DFT (r2SCAN) gives Ag5AsSe6 [C2/m] a formation enthalpy of -0.1 eV/atom.
DFT (r2SCAN) gives KZr2(PO4)3 [R-3c] a formation enthalpy of -3.0 eV/atom.
DFT (r2SCAN) predicts that Ti4AgGaC2 [P6_3/mmc] has a formation enthalpy of -0.7 eV/atom.
DFT (r2SCAN) gives Pd7Zn [I4/mmm] a formation enthalpy of -0.2 eV/atom.
DFT (r2SCAN) gives NdCuSb2 [P4/nmm] a formation enthalpy of -0.8 eV/atom.
DFT (r2SCAN) predicts that Ag3Zn2Al6 [R-3m] has a formation enthalpy of 0.0 eV/atom.
r2SCAN+rVV10 gives Mg2In5Bi5 [C2/m] a formation enthalpy of 0.0 eV/atom.
DFT (r2SCAN) predicts that LiIO3 [Pna2_1] has a formation enthalpy of -1.0 eV/atom. Experiment gives LiIO3 (P63) a formation enthalpy of -122.35 kcal/mol (298 K).
r2SCAN+rVV10 predicts that Rb4Ba2SnP4 [Cc] has a formation enthalpy of -0.8 eV/atom.
DFT (r2SCAN) gives ScPdAl4 [Cmcm] a formation enthalpy of -0.6 eV/atom.
DFT (r2SCAN) gives LaScIr [Pnma] a formation enthalpy of -0.8 eV/atom.
r2SCAN+rVV10 predicts that BaAu2F12 [P-4m2] has a formation enthalpy of -1.7 eV/atom.
DFT (r2SCAN) predicts that Zr9Pd11 [I4/m] has a formation enthalpy of -0.7 eV/atom.
r2SCAN+rVV10 predicts that RbAgMnSe2 [Cmme] has a formation enthalpy of -0.9 eV/atom.
DFT (r2SCAN) predicts that YNiPt2 [P4/mmm] has a formation enthalpy of -0.8 eV/atom.
DFT (r2SCAN) predicts that Pd13Sb2 [P-1] has a formation enthalpy of -0.3 eV/atom.
DFT (r2SCAN) gives YCo2B2C [I4/mmm] a formation enthalpy of -0.4 eV/atom.
DFT (r2SCAN) gives La6AgSi2 [Immm] a formation enthalpy of -0.4 eV/atom.
r2SCAN+rVV10 predicts that Cd(NH2)I [Pmma] has a formation enthalpy of -0.5 eV/atom.
DFT (r2SCAN) gives Mg6Rh2Cu [P42/mnm] a formation enthalpy of -0.3 eV/atom.
r2SCAN+rVV10 predicts that CsYMnS3 [Cmcm] has a formation enthalpy of -1.8 eV/atom.
DFT (r2SCAN) predicts that V12MoSi3 [Pmmm] has a formation enthalpy of -0.4 eV/atom.
DFT (r2SCAN) gives Pd5Pt3 [I-4m2] a formation enthalpy of 0.0 eV/atom.
r2SCAN+rVV10 predicts that C8H10Cl2N6Zn [C2/c] has a formation enthalpy of -0.2 eV/atom.